Simulation summary

We ran r2SCAN+rVV10 on the reaction Si-O + HCl → Si-Cl + H-O of one molecule with one Si-O bond in amorphous HfSiO4 (at one 1.62 Å bond picked as typical, with the attacked Si bonded to 4 O, and the leaving O to 2 Si at an angle of 138° to the bond) (remark: a learned potential made the glass; the attacked bond doesn't fully break) and found that its calculated electronic gap of the cell at k = 0 in the transition state (TS) is 4.22 eV and its calculated supercell band gap at Γ in the product state is 4.48 eV.
We ran PBE0-D3(BJ) on r2SCAN+rVV10 geometries on the reaction Si-O + CH3OH → Si-OCH3 + H-O of one molecule with one Si-O bond in La2Si2O7 in non-crystalline form (for cleavage of one typical Si–O bond of length 1.64 Å, Si center bound to 4 O, departing O bound to 1 Si and 2 La, angles at O of 86° and 165° to the bond) (remark: a learned potential made the glass; the molecule splits at another bond first) and found that its calculated supercell band gap at Γ in the product state is 6.61 eV.
We ran PBE0-D3(BJ) on r2SCAN+rVV10 geometries on the reaction La-O + HCl → La-Cl + H-O of one molecule with one La-O bond in amorphous La2O3 (at one 2.46 Å bond picked as typical, with the attacked La bonded to 7 O, and the leaving O to 4 La at angles of 104°, 106° and 135° to the bond) (remark: a learned potential made the glass; the molecule falls apart with no barrier; the attacked bond doesn't fully break) and found that its calculated supercell band gap at Γ in the product state is 5.74 eV.
When the reaction Al-O + HF → Al-F + H-O of one molecule with one Al-O bond in LaAlO3 in non-crystalline form (single site picked for low TS energy, d(Al–O) = 1.76 Å, attacked Al coordination 4 O, leaving O coordination 1 Al + 3 La, angles to the bond at that O = 84°, 123°, 131°) is calculated with r2SCAN+rVV10 (remark: a learned potential made the glass), the calculated band gap at Γ of the host cell before the molecule is added is 3.95 eV.
When the reaction Si-O + HCl → Si-Cl + H-O of one molecule with one Si-O bond in Hf2Si2O5N2 in non-crystalline form (attack at the Si of one SiO2N2 unit, 1.67 Å bond taken as typical, leaving O shared by 2 Si with a bridging angle of 129°) is calculated with PBE0-D3(BJ) on r2SCAN+rVV10 geometries (remark: a learned potential made the glass; the highest of 2 saddles), the calculated electronic gap of the cell at k = 0 in the transition state (TS) is 4.76 eV.
When the reaction Sn-O + HCl → Sn-Cl + H-O of one molecule with one Sn-O bond in amorphous SnO2 (at one 2.07 Å bond picked as typical, with the attacked Sn bonded to 5 O, and the leaving O to 3 Sn at angles of 113° and 128° to the bond) is calculated with r2SCAN+rVV10 (remark: a learned potential made the glass; the molecule falls apart with no barrier; the attacked bond doesn't fully break), the calculated supercell band gap at Γ in the product state is 0.94 eV.
We ran PBE0-D3(BJ) on r2SCAN+rVV10 geometries on the reaction Si-Si + CH3OH → Si-OCH3 + H-Si of one molecule with one Si-Si bond in a-SiC:H with 42 at.% H (modeled as Si40C44H60) (for one 2.47 Å bond taken as typical, between an attacked Si with 3 C and 1 Si nearest neighbours and a leaving Si with 3 C and 1 Si at 94°, 119° and 126° to the bond) (remark: the glass is a bond-switching model) and found that its calculated band gap at Γ of the host cell before the molecule is added is 4.67 eV, its calculated Eg(Γ) of the cell in the reactant complex is 4.72 eV, its calculated electronic gap of the cell at k = 0 in the transition state (TS) is 4.72 eV and its calculated supercell band gap at Γ in the product state is 4.76 eV.
We ran PBE0-D3(BJ) on r2SCAN+rVV10 geometries on the reaction Ti-O + HCl → Ti-Cl + H-O of one molecule with one Ti-O bond in TiO2 in non-crystalline form (single reaction site picked for a low TS: breaking bond 1.92 Å, first shell of attacked Ti 5 O, first shell of leaving O 3 Ti, angles to the bond at leaving atom 101° and 131°) (remark: a learned potential made the glass) and found that its calculated band gap at Γ of the host cell before the molecule is added is 4.97 eV and its calculated Eg(Γ) of the cell in the reactant complex is 4.93 eV.
When the reaction Y-O + H2 → Y-H + H-O of one molecule with one Y-O bond in Y2O3 in non-crystalline form (single reaction site picked for a low TS: breaking bond 2.29 Å, first shell of attacked Y 6 O, first shell of leaving O 3 Y, angles to the bond at leaving atom 104° and 151°) is calculated with PBE0-D3(BJ) on r2SCAN+rVV10 geometries (remark: a learned potential made the glass; the attacked bond doesn't fully break), the calculated electronic gap of the cell at k = 0 in the transition state (TS) is 5.99 eV and the calculated supercell band gap at Γ in the product state is 5.71 eV.
We ran PBE0-D3(BJ) on r2SCAN+rVV10 geometries on the reaction Si-Si + HBr → Si-Br + H-Si of one molecule with one Si-Si bond in SiOₓ (amorphous, x = 1.75, cell formula Si40O70) (for one 2.35 Å bond taken as typical, between an attacked Si with 3 O and 1 Si nearest neighbours and a leaving Si with 3 O and 1 Si at 106°, 109° and 117° to the bond) (remark: the glass is a bond-switching model) and found that its calculated band gap at Γ of the host cell before the molecule is added is 6.54 eV, its calculated Eg(Γ) of the cell in the reactant complex is 6.52 eV, its calculated electronic gap of the cell at k = 0 in the transition state (TS) is 5.88 eV and its calculated supercell band gap at Γ in the product state is 6.14 eV.
We ran r2SCAN+rVV10 on the reaction Zn-O + NH3 → Zn-NH2 + H-O of one molecule with one Zn-O bond in InGaZnO4 in non-crystalline form (one representative bond, r = 1.97 Å, attacked atom Zn (neighbors O ×5), leaving atom O (neighbors Zn ×1, In ×3, angles to the bond 92°/115°/139°)) (remark: a learned potential made the glass) and found that its calculated band gap at Γ of the host cell before the molecule is added is 1.43 eV and its calculated Eg(Γ) of the cell in the reactant complex is 1.31 eV.
When the reaction Zr-O + CH3OH → Zr-OCH3 + H-O of one molecule with one Zr-O bond in ZrO2 in non-crystalline form (at one representative 2.38 Å Zr–O bond, attacked Zr coordinated by 6 O, leaving O by 4 Zr at 86°, 92° and 92° to that bond) is calculated with PBE0-D3(BJ) on r2SCAN+rVV10 geometries (remark: a learned potential made the glass), the calculated band gap at Γ of the host cell before the molecule is added is 5.95 eV.
We ran PBE0-D3(BJ) on r2SCAN+rVV10 geometries on the reaction C-C + HBr → C-Br + H-C of one molecule with one C-C bond in a-C:H with a hydrogen content of 36 at.% (simulation cell C96H54) (representative 1.57 Å C–C bond, attacked C with 1 H + 3 C neighbours, leaving C with 4 C at 98°, 104°, 121° to the bond) (remark: the glass is a bond-switching model; the product is barely a minimum) and found that its calculated supercell band gap at Γ in the product state is 3.52 eV.